Relaxed structures from a DFT study of Zr at the (11-21)[1-100] symmetric tilt grain boundary in hcp Ru

They can include metastable forms and reference structures, such as a clean host or a free molecule. Learned potentials proposed many of the starting structures, and made any amorphous part.

A periodic cell (Ru159Zr), relaxed in r2SCAN with the first 28 atoms held:
160
Lattice="9.3673 0 0 -4.6836 8.9433 0 0 0 25.8807" pbc="T T T"
Ru 2.342 2.517 0
Ru 7.025 2.517 0
Ru 0 6.989 0
Ru 4.684 6.989 0
Ru 1.033 0.376 0.723
Ru 5.717 0.376 0.723
Ru -1.309 4.848 0.723
Ru 3.375 4.848 0.723
Ru 0.158 2.822 1.337
Ru 4.842 2.822 1.337
Ru -2.184 7.294 1.337
Ru 2.5 7.294 1.337
Ru 3.35 0.806 1.944
Ru 8.034 0.806 1.944
Ru 1.008 5.278 1.944
Ru 5.692 5.278 1.944
Ru 1.333 0.806 23.937
Ru 6.017 0.806 23.937
Ru -1.008 5.278 23.937
Ru 3.675 5.278 23.937
Ru -0.158 2.822 24.543
Ru 4.526 2.822 24.543
Ru -2.5 7.294 24.543
Ru 2.184 7.294 24.543
Ru 3.65 0.376 25.157
Ru 8.334 0.376 25.157
Ru 1.309 4.848 25.157
Ru 5.992 4.848 25.157
Ru 2.498 3.229 2.602
Ru 7.18 3.228 2.597
Ru 0.155 7.7 2.604
Ru 4.839 7.7 2.605
Ru 0.974 1.204 3.242
Ru 5.655 1.202 3.244
Ru -1.369 5.673 3.241
Ru 3.314 5.674 3.244
Ru 0.19 3.657 3.883
Ru 4.874 3.657 3.885
Ru -2.153 8.131 3.877
Ru 2.53 8.126 3.875
Ru 3.311 1.626 4.528
Ru 7.989 1.623 4.527
Ru 0.968 6.096 4.536
Ru 5.653 6.101 4.532
Ru 2.527 4.069 5.181
Ru 7.211 4.077 5.179
Ru 0.186 8.536 5.186
Ru 4.87 8.544 5.182
Ru 0.975 2.041 5.829
Ru 5.656 2.041 5.83
Ru -1.361 6.522 5.817
Ru 3.313 6.506 5.823
Ru 2.524 0.003 6.464
Ru 7.213 0.003 6.464
Ru 0.182 4.474 6.477
Ru 4.869 4.484 6.458
Ru 3.316 2.432 7.102
Ru 8.008 2.432 7.063
Ru 0.976 6.92 7.086
Ru 5.644 6.93 7.102
Ru 4.873 0.401 7.744
Ru -2.167 4.922 7.715
Ru 2.536 4.885 7.747
Ru 0.186 0.416 7.755
Ru 1.006 2.842 8.37
Ru 5.613 2.847 8.377
Ru -1.376 7.31 8.41
Ru 3.324 7.309 8.396
Ru 7.206 0.768 9.036
Ru 0.227 5.34 9.031
Ru 2.539 0.82 9.059
Ru 4.895 5.291 9.057
Zr -1.375 3.274 9.745
Ru 3.334 3.281 9.709
Ru -3.718 7.742 9.672
Ru 0.975 7.758 9.688
Ru 0.205 1.198 10.344
Ru 4.865 1.252 10.327
Ru 2.499 5.731 10.343
Ru -2.201 5.781 10.376
Ru 1.065 3.675 11.039
Ru 5.631 3.658 11.021
Ru -1.321 8.167 11.005
Ru 3.341 8.167 10.997
Ru 2.51 1.648 11.637
Ru 0.179 6.143 11.556
Ru 4.843 6.141 11.588
Ru 7.156 1.613 11.707
Ru 1.013 8.541 12.228
Ru -3.63 8.57 12.242
Ru 3.386 4.119 12.258
Ru -1.178 4.173 12.377
Ru 0.026 1.943 12.927
Ru 4.701 1.947 12.942
Ru -2.407 6.439 12.996
Ru 2.303 6.429 12.98
Ru 1.272 4.082 13.66
Ru 5.998 4.07 13.659
Ru -1.05 8.562 13.671
Ru 3.648 8.565 13.672
Ru 2.172 1.645 14.305
Ru 6.851 1.64 14.329
Ru -0.172 6.096 14.27
Ru 4.525 6.091 14.265
Ru -1.017 3.652 14.929
Ru 3.691 3.65 14.916
Ru -3.363 8.117 14.896
Ru 1.329 8.114 14.899
Ru -0.156 1.23 15.566
Ru 4.526 1.225 15.562
Ru -2.514 5.706 15.568
Ru 2.171 5.699 15.555
Ru 1.367 3.257 16.21
Ru 6.037 3.259 16.208
Ru -0.977 7.729 16.197
Ru 3.704 7.73 16.19
Ru 2.147 0.803 16.841
Ru 6.831 0.805 16.846
Ru -0.193 5.277 16.839
Ru 4.487 5.283 16.841
Ru -0.971 2.838 17.5
Ru 3.71 2.84 17.491
Ru -3.315 7.307 17.491
Ru 1.369 7.308 17.488
Ru -0.19 0.395 18.136
Ru 4.494 0.395 18.137
Ru -2.531 4.868 18.143
Ru 2.152 4.87 18.142
Ru 1.367 2.428 18.782
Ru 6.052 2.429 18.787
Ru -0.974 6.902 18.782
Ru 3.709 6.903 18.783
Ru -0.186 4.463 19.419
Ru 4.498 4.463 19.417
Ru -2.528 8.934 19.42
Ru 2.156 8.933 19.422
Ru -0.974 2.026 20.056
Ru 3.709 2.027 20.055
Ru -3.317 6.499 20.056
Ru 1.367 6.499 20.054
Ru 2.154 4.059 20.698
Ru 6.838 4.059 20.7
Ru -0.189 8.53 20.699
Ru 4.496 8.53 20.7
Ru 1.373 1.617 21.349
Ru 6.055 1.617 21.348
Ru -0.969 6.09 21.348
Ru 3.714 6.089 21.346
Ru -0.191 3.648 21.999
Ru 4.493 3.648 21.998
Ru -2.532 8.121 21.999
Ru 2.151 8.121 21.998
Ru 3.709 1.197 22.637
Ru 8.393 1.197 22.637
Ru 1.368 5.669 22.636
Ru 6.052 5.669 22.636
Ru 2.184 3.225 23.277
Ru 6.868 3.225 23.277
Ru -0.158 7.696 23.277
Ru 4.526 7.695 23.277

A slab (Ru159Zr, net moment 3 μB), relaxed in r2SCAN with the first 28 atoms held:
160
Lattice="9.3673 0 0 -4.6836 8.9433 0 0 0 37.85" pbc="T T F"
Ru 1.324 0.808 16.659
Ru 6.008 0.808 16.659
Ru -1.018 5.279 16.659
Ru 3.666 5.279 16.659
Ru -0.171 2.824 17.26
Ru 4.512 2.824 17.26
Ru -2.513 7.295 17.26
Ru 2.17 7.295 17.26
Ru 3.639 0.375 17.881
Ru 8.323 0.375 17.881
Ru 1.298 4.847 17.881
Ru 5.981 4.847 17.881
Ru 2.342 2.521 18.608
Ru 7.025 2.521 18.608
Ru 0 6.993 18.608
Ru 4.683 6.993 18.608
Ru 1.017 0.392 19.326
Ru 5.701 0.392 19.326
Ru -1.324 4.863 19.326
Ru 3.359 4.863 19.326
Ru 0.151 2.844 19.934
Ru 4.834 2.844 19.934
Ru -2.191 7.316 19.934
Ru 2.492 7.316 19.934
Ru 3.34 0.829 20.549
Ru 8.024 0.829 20.549
Ru 0.998 5.301 20.549
Ru 5.682 5.301 20.549
Ru 1.373 4.047 6.498
Ru 6.057 4.047 6.498
Ru -0.969 8.519 6.498
Ru 3.715 8.519 6.498
Ru 2.156 1.637 7.053
Ru 6.84 1.637 7.053
Ru -0.186 6.109 7.054
Ru 4.498 6.109 7.054
Ru -0.954 3.683 7.613
Ru 3.73 3.683 7.613
Ru -3.296 8.154 7.613
Ru 1.388 8.154 7.613
Ru -0.179 1.22 8.224
Ru 4.505 1.22 8.223
Ru -2.521 5.691 8.223
Ru 2.163 5.691 8.224
Ru 1.352 3.259 8.922
Ru 6.036 3.259 8.922
Ru -0.99 7.731 8.922
Ru 3.694 7.731 8.922
Ru 2.14 0.817 9.546
Ru 6.824 0.817 9.546
Ru -0.202 5.289 9.546
Ru 4.482 5.289 9.546
Ru -0.976 2.84 10.2
Ru 3.708 2.84 10.2
Ru -3.318 7.312 10.2
Ru 1.366 7.312 10.2
Ru -0.197 0.406 10.841
Ru 4.486 0.406 10.841
Ru -2.539 4.878 10.841
Ru 2.144 4.878 10.841
Ru 1.363 2.434 11.5
Ru 6.047 2.434 11.5
Ru -0.978 6.905 11.5
Ru 3.705 6.905 11.5
Ru -0.194 4.467 12.13
Ru 4.49 4.467 12.131
Ru -2.536 8.939 12.13
Ru 2.148 8.939 12.13
Ru -0.981 2.031 12.766
Ru 3.703 2.031 12.766
Ru -3.323 6.503 12.767
Ru 1.361 6.503 12.766
Ru 2.146 4.063 13.412
Ru 6.83 4.063 13.412
Ru -0.196 8.534 13.412
Ru 4.487 8.534 13.412
Ru 1.364 1.619 14.065
Ru 6.048 1.619 14.065
Ru -0.978 6.091 14.065
Ru 3.706 6.091 14.066
Ru -0.199 3.651 14.716
Ru 4.484 3.651 14.716
Ru -2.541 8.122 14.716
Ru 2.143 8.122 14.716
Ru 3.701 1.198 15.355
Ru 8.385 1.198 15.355
Ru 1.359 5.67 15.355
Ru 6.043 5.67 15.355
Ru 2.177 3.227 15.995
Ru 6.861 3.226 15.995
Ru -0.165 7.698 15.995
Ru 4.519 7.698 15.995
Ru 2.489 3.248 21.212
Ru 7.174 3.249 21.212
Ru 0.148 7.72 21.212
Ru 4.831 7.718 21.209
Ru 5.647 1.222 21.849
Ru 3.304 5.694 21.85
Ru 0.96 1.222 21.852
Ru -1.381 5.694 21.851
Ru 0.177 3.672 22.488
Ru 4.861 3.671 22.485
Ru -2.165 8.145 22.488
Ru 2.521 8.145 22.489
Ru 3.299 1.642 23.141
Ru 7.982 1.641 23.144
Ru 0.958 6.112 23.141
Ru 5.64 6.114 23.141
Ru 2.518 4.082 23.791
Ru 7.201 4.081 23.789
Ru 0.175 8.552 23.787
Ru 4.86 8.557 23.795
Ru 0.96 2.054 24.433
Ru 5.64 2.054 24.432
Ru -1.384 6.524 24.434
Ru 3.301 6.524 24.438
Ru 2.516 0.022 25.075
Ru 7.195 0.02 25.073
Ru 0.172 4.491 25.074
Ru 4.855 4.493 25.074
Ru 3.3 2.455 25.721
Ru 7.983 2.455 25.717
Ru 0.958 6.93 25.712
Ru 5.646 6.928 25.714
Ru 0.177 0.421 26.35
Ru 4.864 0.424 26.347
Ru -2.162 4.891 26.355
Ru 2.516 4.899 26.354
Ru 0.954 2.873 27.012
Ru 5.637 2.87 27.006
Ru -1.381 7.33 27.012
Ru 3.298 7.344 27.009
Ru 0.177 5.313 27.649
Ru 4.857 5.301 27.647
Ru 2.52 0.835 27.666
Ru 7.202 0.831 27.654
Ru -1.378 3.269 28.308
Ru 3.294 3.286 28.303
Ru 0.955 7.744 28.306
Ru -3.736 7.75 28.295
Ru 0.156 1.246 28.912
Ru 4.825 1.238 28.918
Ru -2.181 5.729 28.916
Ru 2.51 5.73 28.929
Ru 0.97 3.664 29.633
Ru 5.641 3.696 29.614
Ru -1.348 8.134 29.622
Ru 3.329 8.165 29.649
Ru 2.592 1.677 30.226
Ru 7.181 1.68 30.2
Ru 0.21 6.12 30.248
Ru 4.884 6.122 30.235
Ru -1.389 4.127 30.773
Ru 3.296 4.107 30.797
Ru -3.669 8.512 30.781
Ru 0.965 8.56 30.803
Ru 4.877 2.047 31.358
Ru -2.143 6.51 31.37
Ru 2.53 6.517 31.369
Zr 0.028 1.892 31.569

A slab (Ru160Zr, net moment 3.4 μB), relaxed in r2SCAN with the first 28 atoms held:
161
Lattice="9.3673 0 0 -4.6836 8.9433 0 0 0 37.85" pbc="T T F"
Ru 1.324 0.808 16.659
Ru 6.008 0.808 16.659
Ru -1.018 5.279 16.659
Ru 3.666 5.279 16.659
Ru -0.171 2.824 17.26
Ru 4.512 2.824 17.26
Ru -2.513 7.295 17.26
Ru 2.17 7.295 17.26
Ru 3.639 0.375 17.881
Ru 8.323 0.375 17.881
Ru 1.298 4.847 17.881
Ru 5.981 4.847 17.881
Ru 2.342 2.521 18.608
Ru 7.025 2.521 18.608
Ru 0 6.993 18.608
Ru 4.683 6.993 18.608
Ru 1.017 0.392 19.326
Ru 5.701 0.392 19.326
Ru -1.324 4.863 19.326
Ru 3.359 4.863 19.326
Ru 0.151 2.844 19.934
Ru 4.834 2.844 19.934
Ru -2.191 7.316 19.934
Ru 2.492 7.316 19.934
Ru 3.34 0.829 20.549
Ru 8.024 0.829 20.549
Ru 0.998 5.301 20.549
Ru 5.682 5.301 20.549
Ru 1.373 4.047 6.498
Ru 6.057 4.047 6.498
Ru -0.969 8.519 6.498
Ru 3.715 8.519 6.498
Ru 2.156 1.637 7.053
Ru 6.84 1.637 7.053
Ru -0.186 6.109 7.053
Ru 4.498 6.109 7.053
Ru -0.954 3.683 7.613
Ru 3.73 3.683 7.613
Ru -3.296 8.154 7.612
Ru 1.388 8.154 7.613
Ru -0.179 1.22 8.224
Ru 4.504 1.22 8.223
Ru -2.521 5.691 8.223
Ru 2.163 5.691 8.224
Ru 1.352 3.259 8.922
Ru 6.036 3.259 8.922
Ru -0.989 7.731 8.922
Ru 3.694 7.731 8.922
Ru 2.14 0.817 9.546
Ru 6.824 0.817 9.546
Ru -0.201 5.289 9.546
Ru 4.482 5.289 9.546
Ru -0.976 2.84 10.2
Ru 3.707 2.84 10.2
Ru -3.318 7.312 10.2
Ru 1.366 7.312 10.2
Ru -0.197 0.406 10.841
Ru 4.486 0.406 10.841
Ru -2.539 4.878 10.841
Ru 2.144 4.878 10.841
Ru 1.363 2.434 11.5
Ru 6.047 2.434 11.5
Ru -0.978 6.905 11.5
Ru 3.705 6.906 11.5
Ru -0.194 4.467 12.13
Ru 4.49 4.467 12.13
Ru -2.536 8.939 12.13
Ru 2.148 8.939 12.13
Ru -0.981 2.031 12.766
Ru 3.703 2.031 12.766
Ru -3.322 6.503 12.766
Ru 1.361 6.503 12.767
Ru 2.146 4.063 13.412
Ru 6.83 4.063 13.412
Ru -0.196 8.534 13.412
Ru 4.488 8.534 13.412
Ru 1.364 1.619 14.065
Ru 6.048 1.619 14.066
Ru -0.978 6.091 14.066
Ru 3.706 6.091 14.066
Ru -0.199 3.651 14.716
Ru 4.484 3.651 14.716
Ru -2.541 8.122 14.716
Ru 2.142 8.122 14.716
Ru 3.701 1.198 15.355
Ru 8.385 1.198 15.354
Ru 1.359 5.67 15.354
Ru 6.043 5.67 15.354
Ru 2.178 3.226 15.995
Ru 6.861 3.227 15.995
Ru -0.165 7.699 15.995
Ru 4.519 7.698 15.996
Ru 2.49 3.249 21.212
Ru 7.174 3.247 21.212
Ru 0.146 7.719 21.21
Ru 4.832 7.72 21.212
Ru 0.962 1.221 21.85
Ru 5.644 1.222 21.853
Ru -1.381 5.694 21.85
Ru 3.303 5.693 21.851
Ru 0.177 3.672 22.487
Ru 4.861 3.671 22.489
Ru -2.163 8.146 22.488
Ru 2.52 8.146 22.489
Ru 3.299 1.643 23.144
Ru 7.983 1.641 23.144
Ru 0.957 6.113 23.142
Ru 5.642 6.11 23.139
Ru 2.518 4.079 23.79
Ru 7.201 4.08 23.789
Ru 0.175 8.557 23.795
Ru 4.859 8.551 23.788
Ru 0.957 2.052 24.433
Ru 5.643 2.053 24.435
Ru -1.384 6.52 24.433
Ru 3.299 6.523 24.431
Ru 2.513 0.022 25.071
Ru 7.201 0.02 25.074
Ru 0.172 4.489 25.075
Ru 4.856 4.492 25.075
Ru 3.3 2.455 25.719
Ru 7.983 2.455 25.723
Ru 0.957 6.928 25.717
Ru 5.643 6.931 25.71
Ru 0.179 0.422 26.352
Ru 4.865 0.427 26.359
Ru -2.168 4.893 26.353
Ru 2.52 4.893 26.353
Ru 0.954 2.869 27.012
Ru 5.641 2.873 27.017
Ru -1.386 7.335 26.988
Ru 3.296 7.338 27.012
Ru 4.849 5.317 27.647
Ru 2.519 0.837 27.653
Ru 7.206 0.826 27.666
Ru 0.173 5.302 27.657
Ru -1.382 3.273 28.31
Ru 3.304 3.27 28.315
Ru -3.728 7.737 28.297
Ru 0.953 7.753 28.298
Ru 0.176 1.225 28.941
Ru 4.846 1.246 28.934
Ru -2.177 5.717 28.904
Ru 2.495 5.733 28.901
Ru 0.967 3.665 29.619
Ru 5.662 3.684 29.609
Ru 3.323 8.13 29.606
Ru -1.38 8.152 29.589
Ru 2.524 1.64 30.245
Ru 7.285 1.641 30.229
Ru 0.194 6.11 30.239
Ru 4.881 6.126 30.26
Ru -1.39 4.12 30.802
Ru 3.254 4.157 30.789
Ru -3.708 8.555 30.822
Ru 0.876 8.565 30.852
Ru 0.17 2.022 31.388
Ru -2.164 6.499 31.377
Ru 2.502 6.549 31.354
Zr 4.89 2.212 31.638
Ru -1.302 8.851 32.025

A slab (Ru160Zr, net moment 3.1 μB), relaxed in r2SCAN with the first 28 atoms held:
161
Lattice="9.3673 0 0 -4.6836 8.9433 0 0 0 37.85" pbc="T T F"
Ru 1.324 0.808 16.659
Ru 6.008 0.808 16.659
Ru -1.018 5.279 16.659
Ru 3.666 5.279 16.659
Ru -0.171 2.824 17.26
Ru 4.512 2.824 17.26
Ru -2.513 7.295 17.26
Ru 2.17 7.295 17.26
Ru 3.639 0.375 17.881
Ru 8.323 0.375 17.881
Ru 1.298 4.847 17.881
Ru 5.981 4.847 17.881
Ru 2.342 2.521 18.608
Ru 7.025 2.521 18.608
Ru 0 6.993 18.608
Ru 4.683 6.993 18.608
Ru 1.017 0.392 19.326
Ru 5.701 0.392 19.326
Ru -1.324 4.863 19.326
Ru 3.359 4.863 19.326
Ru 0.151 2.844 19.934
Ru 4.834 2.844 19.934
Ru -2.191 7.316 19.934
Ru 2.492 7.316 19.934
Ru 3.34 0.829 20.549
Ru 8.024 0.829 20.549
Ru 0.998 5.301 20.549
Ru 5.682 5.301 20.549
Zr -0.072 1.879 5.651
Ru 6.032 4.041 6.48
Ru 1.378 4.072 6.461
Ru -0.96 8.545 6.497
Ru 3.664 8.468 6.468
Ru 2.153 1.641 7.033
Ru 6.791 1.643 7.018
Ru -0.188 6.097 7.045
Ru 4.5 6.108 7.041
Ru -0.977 3.656 7.59
Ru 3.724 3.678 7.607
Ru -3.322 8.141 7.588
Ru 1.36 8.152 7.604
Ru -2.519 5.693 8.218
Ru 2.176 5.722 8.248
Ru -0.183 1.2 8.257
Ru 4.521 1.212 8.271
Ru 1.353 3.258 8.895
Ru 6.049 3.261 8.913
Ru -0.993 7.728 8.918
Ru 3.699 7.72 8.944
Ru 2.138 0.812 9.544
Ru 6.827 0.814 9.542
Ru 4.492 5.279 9.548
Ru -0.196 5.304 9.552
Ru -0.973 2.84 10.198
Ru 3.702 2.837 10.2
Ru -3.319 7.315 10.192
Ru 1.359 7.31 10.196
Ru 4.483 0.405 10.847
Ru -2.534 4.882 10.834
Ru 2.142 4.875 10.832
Ru -0.195 0.4 10.865
Ru 1.363 2.437 11.493
Ru 6.048 2.436 11.493
Ru -0.979 6.908 11.503
Ru 3.703 6.9 11.497
Ru -0.192 4.467 12.129
Ru 4.49 4.468 12.128
Ru -2.533 8.941 12.129
Ru 2.148 8.94 12.13
Ru -0.984 2.034 12.771
Ru 3.707 2.031 12.769
Ru -3.322 6.5 12.765
Ru 1.362 6.503 12.767
Ru 2.147 4.061 13.411
Ru 6.829 4.062 13.411
Ru -0.195 8.534 13.419
Ru 4.487 8.534 13.411
Ru 1.363 1.621 14.065
Ru 6.048 1.62 14.065
Ru -0.979 6.089 14.064
Ru 3.705 6.09 14.066
Ru 4.485 3.65 14.716
Ru -0.199 3.65 14.714
Ru -2.542 8.123 14.715
Ru 2.144 8.122 14.717
Ru 3.7 1.198 15.355
Ru 8.386 1.199 15.353
Ru 1.359 5.67 15.352
Ru 6.043 5.671 15.353
Ru 2.177 3.227 15.994
Ru 6.862 3.227 15.995
Ru -0.164 7.698 15.995
Ru 4.519 7.698 15.997
Ru 2.49 3.248 21.213
Ru 7.174 3.248 21.212
Ru 0.148 7.72 21.213
Ru 4.832 7.72 21.212
Ru 0.962 1.221 21.85
Ru 5.645 1.222 21.85
Ru -1.38 5.693 21.85
Ru 3.304 5.693 21.85
Ru 0.177 3.672 22.487
Ru 4.861 3.672 22.487
Ru -2.165 8.143 22.487
Ru 2.519 8.144 22.487
Ru 3.298 1.64 23.141
Ru 7.982 1.64 23.141
Ru 0.957 6.112 23.141
Ru 5.64 6.111 23.141
Ru 2.517 4.081 23.789
Ru 7.201 4.081 23.789
Ru 0.176 8.552 23.789
Ru 4.859 8.552 23.789
Ru 0.957 2.053 24.435
Ru 5.641 2.053 24.435
Ru -1.385 6.524 24.435
Ru 3.299 6.524 24.435
Ru 2.515 0.02 25.076
Ru 7.198 0.02 25.076
Ru 0.173 4.492 25.076
Ru 4.857 4.492 25.076
Ru 3.3 2.456 25.716
Ru 7.984 2.456 25.716
Ru 0.958 6.927 25.716
Ru 5.642 6.927 25.716
Ru 0.176 0.423 26.351
Ru 4.86 0.423 26.351
Ru -2.165 4.894 26.351
Ru 2.518 4.894 26.351
Ru 0.955 2.869 27.009
Ru 5.639 2.869 27.009
Ru -1.387 7.341 27.009
Ru 3.297 7.341 27.009
Ru 2.52 0.831 27.649
Ru 7.203 0.831 27.649
Ru 0.178 5.303 27.649
Ru 4.862 5.302 27.65
Ru -1.389 3.28 28.304
Ru 3.295 3.279 28.304
Ru -3.731 7.751 28.304
Ru 0.953 7.751 28.304
Ru 0.164 1.25 28.926
Ru 4.848 1.25 28.927
Ru -2.178 5.721 28.927
Ru 2.505 5.721 28.927
Ru 0.974 3.682 29.624
Ru 5.658 3.681 29.625
Ru -1.368 8.153 29.625
Ru 3.316 8.153 29.624
Ru 2.54 1.672 30.236
Ru 7.227 1.672 30.236
Ru 0.201 6.144 30.235
Ru 4.883 6.144 30.236
Ru -1.374 4.098 30.796
Ru 3.309 4.098 30.796
Ru -3.719 8.572 30.795
Ru 0.967 8.57 30.795
Ru 0.186 2.039 31.351
Ru 4.869 2.038 31.352
Ru -2.158 6.509 31.352
Ru 2.527 6.51 31.351

A slab (Ru159Zr, net moment 3.9 μB), relaxed in r2SCAN with the first 28 atoms held:
160
Lattice="9.3673 0 0 -4.6836 8.9433 0 0 0 37.85" pbc="T T F"
Ru 1.324 0.808 16.659
Ru 6.008 0.808 16.659
Ru -1.018 5.279 16.659
Ru 3.666 5.279 16.659
Ru -0.171 2.824 17.26
Ru 4.512 2.824 17.26
Ru -2.513 7.295 17.26
Ru 2.17 7.295 17.26
Ru 3.639 0.375 17.881
Ru 8.323 0.375 17.881
Ru 1.298 4.847 17.881
Ru 5.981 4.847 17.881
Ru 2.342 2.521 18.608
Ru 7.025 2.521 18.608
Ru 0 6.993 18.608
Ru 4.683 6.993 18.608
Ru 1.017 0.392 19.326
Ru 5.701 0.392 19.326
Ru -1.324 4.863 19.326
Ru 3.359 4.863 19.326
Ru 0.151 2.844 19.934
Ru 4.834 2.844 19.934
Ru -2.191 7.316 19.934
Ru 2.492 7.316 19.934
Ru 3.34 0.829 20.549
Ru 8.024 0.829 20.549
Ru 0.998 5.301 20.549
Ru 5.682 5.301 20.549
Ru 6.058 4.222 6.428
Ru 1.375 4.038 6.485
Ru 3.614 8.369 6.478
Ru -0.957 8.516 6.496
Zr 6.778 1.734 6.746
Ru 2.163 1.621 7.033
Ru -0.195 6.124 7.053
Ru 4.478 6.099 7.069
Ru -0.914 3.719 7.635
Ru 3.752 3.69 7.607
Ru -3.288 8.143 7.615
Ru 1.408 8.12 7.569
Ru -0.186 1.188 8.225
Ru 4.461 1.2 8.245
Ru 2.163 5.672 8.233
Ru -2.502 5.681 8.27
Ru 1.343 3.246 8.915
Ru 6.045 3.258 8.892
Ru -0.995 7.72 8.933
Ru 3.703 7.732 8.947
Ru 2.132 0.803 9.536
Ru 6.84 0.809 9.543
Ru -0.192 5.301 9.563
Ru 4.486 5.286 9.556
Ru -0.974 2.831 10.176
Ru 3.708 2.844 10.194
Ru -3.32 7.305 10.206
Ru 1.363 7.315 10.213
Ru -0.193 0.416 10.835
Ru 4.481 0.408 10.832
Ru -2.533 4.875 10.846
Ru 2.144 4.874 10.841
Ru 1.367 2.436 11.498
Ru 6.045 2.435 11.484
Ru -0.977 6.904 11.502
Ru 3.706 6.908 11.502
Ru 6.827 -0.001 12.127
Ru -0.193 4.463 12.129
Ru 4.492 4.465 12.13
Ru -2.538 8.94 12.136
Ru -0.979 2.031 12.765
Ru 3.705 2.03 12.762
Ru -3.323 6.503 12.773
Ru 1.361 6.501 12.768
Ru 2.147 4.062 13.413
Ru 6.829 4.059 13.413
Ru -0.196 8.535 13.415
Ru 4.49 8.536 13.414
Ru 1.364 1.62 14.067
Ru 6.047 1.62 14.064
Ru -0.978 6.088 14.066
Ru 3.705 6.089 14.065
Ru -0.199 3.65 14.715
Ru 4.485 3.651 14.715
Ru -2.541 8.12 14.717
Ru 2.142 8.124 14.71
Ru 3.701 1.198 15.354
Ru 8.384 1.2 15.352
Ru 1.36 5.671 15.354
Ru 6.042 5.669 15.355
Ru 2.178 3.225 15.996
Ru 6.861 3.225 15.994
Ru -0.165 7.698 15.993
Ru 4.519 7.699 15.994
Ru 2.49 3.248 21.213
Ru 7.173 3.248 21.212
Ru 0.148 7.719 21.213
Ru 4.832 7.719 21.213
Ru 0.962 1.221 21.85
Ru -1.38 5.693 21.85
Ru 5.645 1.222 21.85
Ru 3.304 5.693 21.85
Ru 0.177 3.672 22.487
Ru 4.861 3.672 22.487
Ru -2.165 8.143 22.487
Ru 2.519 8.144 22.487
Ru 3.298 1.64 23.141
Ru 7.982 1.64 23.141
Ru 0.956 6.112 23.141
Ru 5.64 6.111 23.141
Ru 2.517 4.081 23.789
Ru 7.201 4.081 23.789
Ru 0.175 8.552 23.789
Ru 4.859 8.552 23.789
Ru 0.957 2.053 24.435
Ru 5.641 2.053 24.435
Ru -1.385 6.524 24.435
Ru 3.299 6.524 24.435
Ru 2.515 0.02 25.076
Ru 7.198 0.02 25.076
Ru 0.173 4.492 25.076
Ru 4.857 4.492 25.076
Ru 3.3 2.456 25.716
Ru 7.984 2.456 25.716
Ru 0.958 6.927 25.716
Ru 5.642 6.927 25.716
Ru 0.176 0.423 26.351
Ru 4.86 0.423 26.351
Ru -2.166 4.894 26.351
Ru 2.518 4.894 26.351
Ru 0.955 2.869 27.009
Ru 5.639 2.869 27.009
Ru -1.387 7.341 27.009
Ru 3.297 7.341 27.009
Ru 2.52 0.831 27.65
Ru 7.203 0.831 27.649
Ru 0.178 5.302 27.649
Ru 4.861 5.303 27.65
Ru -1.389 3.279 28.304
Ru 3.294 3.279 28.304
Ru -3.731 7.751 28.304
Ru 0.953 7.751 28.304
Ru 0.164 1.25 28.927
Ru 4.847 1.25 28.927
Ru -2.178 5.721 28.927
Ru 2.505 5.721 28.927
Ru 0.974 3.681 29.625
Ru 5.658 3.681 29.625
Ru -1.368 8.153 29.625
Ru 3.316 8.153 29.625
Ru 2.541 1.672 30.236
Ru 7.225 1.672 30.236
Ru 0.2 6.144 30.236
Ru 4.883 6.144 30.236
Ru -1.375 4.098 30.796
Ru 3.308 4.098 30.796
Ru -3.717 8.57 30.796
Ru 0.967 8.57 30.796
Ru 0.185 2.038 31.352
Ru 4.869 2.038 31.352
Ru -2.157 6.51 31.352
Ru 2.527 6.51 31.352
